Calculated properties

Compound; Space group; Case; Functional; Remark; Result
single gas-phase pair of neutral Na and Sn atoms; -; most stable electronic state found, E = 0 for the dissociated atoms; scalar-relativistic r2SCAN; not checked against measurements; "interaction energy (2 Å apart) 1.398 eV; interaction energy (2.2 Å apart) -0.038 eV; interaction energy (2.4 Å apart) -0.820 eV"
2H-tungsten(IV) selenide; P63/mmc, No. 194; P dopant on a Se site paired with a N dopant on a Se site, polytype 2H, measured unit-cell dimensions, charge q = 0; r2SCAN meta-GGA; -; Bader charge of Se (one atom 5.2 Å from the defect's centre) -0.56 e
amorphous InGaZnO4; -; "O atom (bonded to 2 In, 1 Ga and 1 Zn; 3.39 Å from the defect) (the lower in coupling of 2 such) at an O vacancy (charge 0; the missing O was bonded to 1 In, 1 Ga and 2 Zn; nearest metals In at 1.7 Å, Zn at 1.9 Å, Zn at 2.1 Å, Ga at 2.6 Å and In at 3.3 Å)"; r2SCAN meta-GGA; "such values missed their lab check; a learned potential made the glass"; "quadrupole coupling C_Q of ¹⁷O -2.75 MHz; field-gradient asymmetry η 0.42"
GaN(10-10) with all top-layer Ga and N atoms singly terminated by OH and H, respectively; -; etch step *Ga + *OH + HCl(g) → *Ga-Cl + H2O(g) (HCl turning OH into H2O), simulation cell of 0.99 nm²; r2SCAN+rVV10; "the saddle covers only a later part of the step; charges from the smooth valence density"; "Bader charge of the reacting Ga atom at the transition state 1.66 e; Bader charge of the reacting O atom at the transition state -1.34 e; Bader charge of the reacting Cl atom at the transition state -0.67 e; Bader charge of the reacting H atom at the transition state 0.64 e"
the reaction Ru(EtCp)* → Ru(cyclo[C(CHCH3)CHCHCHCH])* + H* on Al-terminated RuAl(100); -; -; harmonic transition-state theory on r2SCAN+rVV10//rev-vdW-DF2; the same calculation in rev-vdW-DF2 missed its lab check on barriers; "log10 of the forward rate constant in s⁻¹ (200 °C) -0.5; log10 of the forward rate constant in s⁻¹ (300 °C) 1.8; log10 of the forward rate constant in s⁻¹ (400 °C) 3.5; log10 of the backward rate constant in s⁻¹ (300 °C, per site at unit coverages) 9.2"
SiCl2F* → SiClF* + Cl* on Ni/Si-terminated NiSi(111); -; -; optB88-vdW//rev-vdW-DF2; the same calculation in rev-vdW-DF2 missed its lab check; activation barrier from the adsorbed reactant 0.27 eV
vacant O site with 2 neighboring Hf exchanged for 2 La near the boundary between an amorphous HfO2 film and the underlying amorphous In2O3; -; a-HfO2 side of interface 1, d = 5.4 Å; HISS; "one site in one model; the same calculation in HSE06 missed its lab check"; transition level above valence band of amorphous In2O3 (+2/0) 1.59 eV
HexSH adsorbed on β-Si3N4(0001) with 6.0 NH2 and 6.0 NH per nm²; -; non-dissociative adsorption, θ = 0.67 nm⁻²; rev-vdW-DF2//r2SCAN+rVV10; not checked against measurements; adsorption energy (negative if bound) -0.55 eV
Cl loss from SiH3Cl* to give SiH3* and Cl* on the Si-terminated (112) facet of tetragonal-phase MoSi2 already carrying 12.1 O adatoms per nm²; -; in-plane cell area 1.24 nm²; RPBE//rev-vdW-DF2; "the layer has a lower arrangement that the search missed; the surface itself rearranges; may include a further rebuilding of the surface; it binds differently on the clean surface"; energy of the transition state less that on the clean surface, both relative to the gas 0.87 eV
B1 magnesium monoxide; -; P dopant on an O site, charge 0, spin 1/2, about D3d symmetry, nucleus: Mg with 6 O at 2.09 to 2.12 Å, 3.61 Å from the atom with the most spin, mean of 2 alike; r2SCAN on HSE06 geometries; -; "quadrupole coupling eQVzz/h of ²⁵Mg 0.58 MHz; net spin on the atom (in its Voronoi cell) -0.002 electrons"
gas-phase dissociative electron attachment e⁻ + Ru(CO)(PMe3) → Ru(CO)⁻ + PMe3; -; -; r2SCAN-D4//ωB97X-D3(BJ); "not checked against measurements; a ground state's spin is unsure"; thermochemical threshold energy at 0 K 0.74 eV
romarchite (tin(II) oxide); -; Bi dopant on a Sn site; DD-RSH-CAM + a hydrogenic model with r2SCAN's band mass; "an unsure finite-size correction; spin-orbit coupling matters here, and is left out; the host's gap may be too wide; this method missed its lab check"; "transition level above valence band (+1/0) 0.49 eV; transition level below conduction band (+1/0) 0.01 eV"
InGaZnO4 in the R3m structure with 25% W occupancy of the Zn positions (dopant density 3.1×10²¹ cm⁻³); -; Ga/Zn layer-ordered crystal, periodic neutral dopants on Cs sites, pristine r2SCAN cell, no SOC; HSE06 on r2SCAN geometries; "not checked against measurements; another form is close in energy, and other methods may prefer it"; Fermi level above the conduction band edge (undoped host with as many electrons in jellium) 2.116 eV
amorphous Al2O3 with 7.2 OH per 100 Å² of surface; -; "reaction O-H* + MoO2Cl2 → O-MoO2Cl* + HCl at a full inhibitor layer of (diethylamino)trimethylsilane (bound by SiMe3(NEt2) + H* → SiC3H9* + C4H11N; 2.7 per nm²), less one molecule per cell,, A = 1.11 nm² per cell"; rev-vdW-DF2//r2SCAN+rVV10; "not checked against measurements; one patch of a glass that a learned potential made; the slab has a lower form"; "transition-state energy (relative to the separated reactants) 0.12 eV; activation barrier (from the adsorbed state) 1.07 eV; reaction energy (from the separated reactants to the adsorbed products) -0.47 eV; reaction energy (from the separated reactants to the separated products) -0.12 eV"
single gas-phase pair of neutral C and Kr atoms; -; lowest-lying electronic state obtained; scalar-relativistic r2SCAN; -; "energy of the next electron configuration found above the lowest (0.125 Å apart) 0.19 eV; energy of the next electron configuration found above the lowest (0.15 Å apart) 0.30 eV; energy of the next electron configuration found above the lowest (0.2 Å apart) 0.01 eV; energy of the next electron configuration found above the lowest (0.25 Å apart) 0.24 eV; energy of the next electron configuration found above the lowest (0.3 Å apart) 0.08 eV; energy of the next electron configuration found above the lowest (0.35 Å apart) 0.57 eV"
the reaction Ru(EtCp)(dmpd)* → Ru(dmpd)* + (EtCp)* on Ru(0001) precovered with 5.0 O per nm²; -; 1.59 nm² cell, dmpd: 2,4-dimethylpentadienyl; rev-vdW-DF2; "this method missed its lab check on clean surfaces' barriers; the saddle is mainly another motion than the bond's breaking; the clean surface's value is doubtful"; energy of the transition state less that on the clean surface, both relative to the gas 0.90 eV
Cu2O(100) with 5.6 bridging OH/nm² (model of native copper oxide); -; "reaction [C4H9S]* + Ru(EtCp)2 → EtCp* + [C4H9S]Ru(EtCp) (Ru(EtCp)2 = bis(ethylcyclopentadienyl)ruthenium) at a full inhibitor layer of butanethiol (bound by BuSH + OH* → C4H9S* + H2O; 5.6 per nm²), cell footprint 1.43 nm², gas pressure set to 10 Pa"; transition-state theory on optB88-vdW//r2SCAN+rVV10; "not checked against measurements; a surface atom is drawn up, over an unknown barrier; an inhibitor lifts off the surface, over an unknown barrier; from a constrained structure, not a true saddle; with estimated vibrations"; log10 of the reaction probability per collision (250 °C) -57.0
second activated complex formed when an aqueous H2PO4⁻ ion cleaves the tin–oxygen bond of the SnO2 model compound Sn(OH)3-OSn(OH)3; -; "3 further explicit waters, etchant at 1 mol/L, a path on which the metal first binds the new group; at this point: Sn-O breaks"; ωB97M-V/SMD//B3LYP-D4; -; "Sn-O Wiberg bond order (bond to the leaving group) 0.05; intrinsic atomic orbital charge on the central Sn 1.95 e; intrinsic atomic orbital charge on the leaving O -0.89 e"
h-BN-like Al0.83Sc0.17N with 4.17% In substitution on the cation sublattice, layers constrained to be planar; -; stress-free, Al38Sc8In2N48 SQS supercell, one configuration; r2SCAN meta-GGA; not checked against measurements; energy relative to the wurtzite phase 186.3 meV per formula unit
AlF3 (amorphous); -; surface area of 1.39 nm² per cell; HSE06-D3(BJ)//r2SCAN+rVV10; one site of one small amorphous model; "highest occupied level of the slab (relative to vacuum) -10.57 eV; lowest unoccupied level of the slab (relative to vacuum) -2.63 eV"
RbAu3Ga2; Pnma; r2SCAN structure, axes b < c < a; HSE06 hybrid DFT; -; "ballistic conductance per area (across the (001) plane) 0.164 ×10¹⁵ S/m²; ballistic conductance per area (across the (100) plane) 0.209 ×10¹⁵ S/m²; ballistic conductance per area (across the (010) plane) 0.328 ×10¹⁵ S/m²; ballistic conductance per area (across the (110) plane) 0.321 ×10¹⁵ S/m²; ballistic conductance per area (across the (101) plane) 0.176 ×10¹⁵ S/m²; ballistic conductance per area (across the (011) plane) 0.275 ×10¹⁵ S/m²"
amorphous In-Ga oxide (In:Ga = 1:2); -; "O atom (neighbours Ga at 1.94 Å (which has 5 O), In at 2.20 Å (5 O), In at 2.23 Å (6 O); H at 1.81 Å; 1.81 Å from the defect) with the most spin in its sphere at an O vacancy holding two H (charge +1; as two H on metals; the missing O was bonded to 1 In and 2 Ga; nearest metals Ga at 1.8 Å, In at 2.4 Å, In at 3.1 Å, Ga at 3.3 Å and Ga at 3.4 Å)"; r2SCAN meta-GGA; "a learned potential made the glass; this form is never the stable one in HSE06"; "net s spin on the atom (in its PAW sphere) 0.014 electrons; net p spin on the atom (in its PAW sphere) 0.340 electrons"
a stack of MoS2, MoS2 and WS2 (bottom to top) in AbA CaC AcA stacking; -; sites lettered from the bottom, anions in capitals, strained to a common lattice; DFT-LDA; "not checked against measurements; the LDA lacks long-range dispersion"; interlayer binding energy (per interface) 12.80 meV/Å²
amorphous In-Ga-Zn oxide (In:Ga:Zn = 10:1:1); -; "O atom (neighbours Zn at 1.99 Å (which has 4 O), Zn at 2.07 Å (5 O), In at 2.13 Å (4 O), In at 2.16 Å (4 O); 2.43 Å from the defect) at an O vacancy (charge 0; the missing O was bonded to 4 In; nearest metals In at 2.0 Å, In at 2.0 Å, In at 2.5 Å, In at 3.0 Å and Zn at 3.4 Å), 1 eV broadening, energy scale calibrated to ZnO's measured peak"; r2SCAN with half a core hole; "such values missed their lab check; a learned potential made the glass; it may ionize in a larger cell"; "onset of the O K-edge absorption (where the cross-section reaches 0.25 Mb) 531.12 eV; centroid of the O K-edge absorption (over 528 to 548 eV) 538.24 eV; peak energy of the O K-edge absorption (1st of 3 peaks) 536.0 eV; peak energy of the O K-edge absorption (2nd of 3 peaks) 540.8 eV; peak energy of the O K-edge absorption (3rd of 3 peaks) 542.6 eV"